Crystal, Space group, System, Method, Remark, A_iso(²⁹Si) [MHz], Anisotropic ²⁹Si hyperfine constant b (A∥ = a + 2b) [MHz]
3C-SiC, "F-43m, cubic", "B atom occupying a C lattice site, 3C polytype, charge +1, spin 1, about C3v symmetry, nucleus: Si with 3 C at 1.86 to 1.88 Å and 1 B at 2.02 Å, 2.02 Å from the atom with the most spin, mean of 3 alike", r2SCAN on HSE06 geometries, the ground state is unsure; the isotropic part lacks core polarization, 0.74, -8.23